Simulation summary

a pair of neutral Na and Si atoms in vacuum (lowest-energy state found, with respect to the isolated atoms) was studied in scalar-relativistic PBE0 (remark: not checked against measurements), where its interaction energy (2.4 Å apart) equals -1.244 eV.
LiMgPdSb (space group F-43m, #216) (r²SCAN geometry) was studied in PBEsol + Boltzmann transport with a constant mean free path (remark: the same calculation in r2SCAN missed its lab check; the lattice has imaginary phonons at 295 K in one or more functionals), where its apparent carrier density from the size of the mean Hall coefficient at 295 K equals 4.03 ×10²² cm⁻³ and its Hall mobility at 295 K per nm of mean free path equals 0.371 cm²/(V s).
Al-substituted rutile TiO2 (8-f.u. supercell, 2 Al_Ti, 1 oxygen vacancy) (epitaxial (100) film at a biaxial strain of -2%, most stable of the arrangements tested, P1 structure, in the ideal rutile frame) was studied in LDA (remark: the same calculation in PBEsol on the r2SCAN+rVV10 structure missed its lab check), where its optical permittivity along a equals 5.74, its optical permittivity along b equals 5.52 and its optical permittivity along c equals 6.55.
Ga(i) diffusion in c-In2O3 (path: the lowest for long-range travel, charge +3) was studied in PBEsol (remark: not checked against measurements), where its migration barrier equals 0.94 eV.
Within DD-PBE0, N on O's site in amorphous In-Ga-Zn oxide (In:Ga:Zn = 2:1:1) (at an O site originally bonded to Ga at 1.84 Å, Zn at 1.86 Å, In at 2.14 Å, Fermi level at the conduction band minimum, against ½N2 and ½O2) (remark: a learned potential made the glass; not checked against measurements, and a related check on crystals missed; a single hole may be bound too weakly; one site in one model) is found to have a formation energy (charge 0) of 4.60 eV.
Within r²SCAN+rVV10, the 180-degree domain wall lying in (010) in ferroelectric Pca21 Hf0.5Zr0.5O2 (with the tetragonal pattern reversed and the polar layers in register, which is locally Pbca, cations ordered in planes that alternate along c, at +1% biaxial strain across the polar axis) (remark: not checked against measurements) is found to have a theoretical band gap (of a single domain, on the supercell's k-mesh) of 4.50 eV, a theoretical band gap (with the walls, on the supercell's k-mesh) of 4.43 eV, a valence band edge relative to a single domain's of 0.00 eV and a conduction band edge relative to a single domain's of -0.07 eV.
Within RPBE//rev-vdW-DF2, scission of surface-bound CH3C(CH)NC into surface-bound CH3CCH and CN on the Ni/Si termination of NiSi(111) (remark: not checked against measurements; the surface itself rearranges) is found to have a reaction energy (each species adsorbed separately) of -0.88 eV.
Within PBEsol+SOC + Landauer transport, the antiphase boundary on (1 0 0) with displacement vector 1/3[0 0 1] in C11b WSi2 (remark: the same calculation in r2SCAN missed its lab check on pure metals' clean boundaries; sensitive to the cell, as the crystal has few channels) is found to have a specific resistance of 8.56 fΩ m², a mean electron reflection probability of 52.9 % and a Landauer conductance per area of 0.06180 ×10¹⁵ S/m².
Within HSE06 on r²SCAN geometries, a Ga atom (bonded to 5 O; 3.85 Å from the defect) at an O vacancy (charge 0; the missing O was bonded to 3 In; nearest metals In at 1.7 Å, In at 2.1 Å, In at 2.4 Å, Ga at 2.9 Å and Ga at 3.5 Å) in non-crystalline InGaZnO4 formed by cooling at 3 kelvin per picosecond (remark: such values missed their lab check; a learned potential made the glass) is found to have a quadrupole coupling C_Q of ⁷¹Ga of 6.8 MHz.
Sr5Al9 (space group R-3m, #166) (r²SCAN geometry) was studied in LAK + Boltzmann transport with a constant mean free path (remark: the same calculation in r2SCAN missed its lab check; so anisotropic that a polycrystal's value can lie far from the mean), where its ordinary weak-field Hall coefficient at 295 K (negative if electron-like) (field along a) equals 7.71 ×10⁻¹⁰ m³/C, its ordinary weak-field Hall coefficient at 295 K (negative if electron-like) (field along c) equals 3.46 ×10⁻¹⁰ m³/C and its ordinary weak-field Hall coefficient at 295 K (negative if electron-like) (averaged over directions) equals 6.29 ×10⁻¹⁰ m³/C.
Within r²SCAN+rVV10, an isolated Sn atom on unsupported graphene with a divacancy whose rim has 4 C sites occupied by O (at the relaxed adatom position) (remark: this method missed its lab check) is found to have a distance from the sheet's mid-plane of 1.33 Å.
the aqueous cleavage of the Ge-N bond of Ge(OH)3-NHGe(OH)3 (a cluster model of the oxidised surface of a nitride of Ge) by F⁻ (3 further explicit waters, etchant at 1 mol/L, associative path) was studied in r²SCAN-D4/SMD//B3LYP-D4 (remark: this method missed its lab check), where its Gibbs energy barrier at 25 °C (largest rise from the reactants or any minimum reached first) equals 36.5 kJ/mol and its log10 of the Eyring rate per bond in s⁻¹ (25 °C, 1 mol/L of etchant) equals 6.4.